SiO2(101) (α-cristobalite, single SiOH: 4.9 nm⁻²), C atom (in C2H7O3Si; bonded to 3 H and O; one of 2 alike) of the adsorbed product of the step O-Si(nPr)(OMe)2* + H2O → O-Si(OH)(OMe)2* + C3H8 (earlier: Si(nPr)(OMe)3 binds at O-H and loses OMe as MeOH), adsorbate coverage of 0.61 per nm² / r2SCAN+rVV10 (remark: the product may have lower forms) / internuclear distance of the carbon-hydrogen bond: 1.09 Å / internuclear distance of the carbon-oxygen bond: 1.43 Å / height above the topmost non-hydrogen atom of the adsorbate-free surface: 1.7 Å